Calculated properties

amorphous Hf0.53Sr0.47O1.53; r2SCAN+rVV10 (remark: a learned potential made the glass); volumetric mass density: 6.837 g/cm³; modulus of elasticity in tension: 83.5 GPa; mean coordination of the cations: 6.13; mean bond distance: 2.321 Å; formation energy relative to the pure elements: -3.52 eV per atom
amorphous Zn0.51In0.39Si0.1O1.295; r2SCAN+rVV10 (remark: a learned potential made the glass); volumetric mass density: 5.898 g/cm³; modulus of elasticity in tension: 103 GPa; mean coordination of the cations: 4.78; mean bond distance: 2.039 Å; formation energy relative to the pure elements: -1.83 eV per atom
amorphous Co70B21C9; DFT (r2SCAN) (remark: a learned potential made the glass); volumetric mass density: 8.086 g/cm³; mean coordination number: 11.6; mean bond distance: 2.340 Å; formation energy relative to the pure elements: 0.108 eV per atom
amorphous Si0.54Ca0.46O1.54; r2SCAN+rVV10 (remark: a learned potential made the glass); volumetric mass density: 2.786 g/cm³; modulus of elasticity in tension: 73.4 GPa; mean coordination of the cations: 5.00; mean bond distance: 2.060 Å; formation energy relative to the pure elements: -3.20 eV per atom
amorphous Sb41As27Te32; r2SCAN+rVV10 (remark: a learned potential made the glass); volumetric mass density: 5.820 g/cm³; modulus of elasticity in tension: 26.3 GPa; mean coordination number: 2.81; mean bond distance: 2.781 Å; formation energy relative to the pure elements: 0.0733 eV per atom
amorphous Si0.75Al0.19B0.06OxNy (N/(N+O) = 0.65); r2SCAN+rVV10 (remark: a learned potential made the glass); volumetric mass density: 2.945 g/cm³; modulus of elasticity in tension: 192 GPa; mean coordination of the cations: 4.02; mean bond distance: 1.729 Å; formation energy relative to the pure elements: -1.67 eV per atom
amorphous Si0.62Ba0.38OxNy (N/(N+O) = 0.36); r2SCAN+rVV10 (remark: a learned potential made the glass); volumetric mass density: 4.064 g/cm³; modulus of elasticity in tension: 71.2 GPa; mean coordination of the cations: 5.26; mean bond distance: 2.303 Å; formation energy relative to the pure elements: -2.43 eV per atom
amorphous Sb20Se32Si13Te35; r2SCAN+rVV10 (remark: a learned potential made the glass); volumetric mass density: 4.877 g/cm³; modulus of elasticity in tension: 17.4 GPa; mean coordination number: 2.53; mean bond distance: 2.608 Å; formation energy relative to the pure elements: -0.146 eV per atom
amorphous Si60Al40 oxide; r2SCAN+rVV10 (remark: a learned potential made the glass); volumetric mass density: 2.418 g/cm³; modulus of elasticity in tension: 77.6 GPa; mean coordination of the cations: 4.08; mean bond distance: 1.687 Å; formation energy relative to the pure elements: -3.01 eV per atom
amorphous As27Ge5Se26.4Si13Te28.6; a learned potential; volumetric mass density: 4.328 g/cm³; total atom concentration: 30.71 atoms/nm³; mean coordination number: 2.658
amorphous Cu32Ni26P14Zr28; DFT (r2SCAN) (remark: a learned potential made the glass); volumetric mass density: 7.492 g/cm³; mean coordination number: 11.4; mean bond distance: 2.700 Å; formation energy relative to the pure elements: -0.451 eV per atom
amorphous La0.49Al0.23Zr0.16Sc0.12O1.58; r2SCAN+rVV10 (remark: a learned potential made the glass); volumetric mass density: 5.383 g/cm³; modulus of elasticity in tension: 102 GPa; mean coordination of the cations: 6.08; mean bond distance: 2.274 Å; formation energy relative to the pure elements: -3.63 eV per atom
amorphous Al0.54Si0.38B0.08O1.69; r2SCAN+rVV10 (remark: a learned potential made the glass); volumetric mass density: 2.635 g/cm³; modulus of elasticity in tension: 93.2 GPa; mean coordination of the cations: 4.18; mean bond distance: 1.714 Å; formation energy relative to the pure elements: -3.02 eV per atom
amorphous Zr69Hf31 oxynitride with 18% N; r2SCAN+rVV10 (remark: a learned potential made the glass); volumetric mass density: 6.863 g/cm³; modulus of elasticity in tension: 157 GPa; mean coordination of the cations: 6.35; mean bond distance: 2.141 Å; formation energy relative to the pure elements: -3.29 eV per atom
amorphous Ge5Se64Si21Te10; r2SCAN+rVV10 (remark: a learned potential made the glass); volumetric mass density: 3.815 g/cm³; modulus of elasticity in tension: 12.5 GPa; mean coordination number: 2.53; mean bond distance: 2.351 Å; formation energy relative to the pure elements: -0.273 eV per atom
amorphous Al0.43Ca0.25Si0.25B0.07O1.5; r2SCAN+rVV10 (remark: a learned potential made the glass); volumetric mass density: 2.733 g/cm³; modulus of elasticity in tension: 84.8 GPa; mean coordination of the cations: 4.58; mean bond distance: 1.942 Å; formation energy relative to the pure elements: -3.16 eV per atom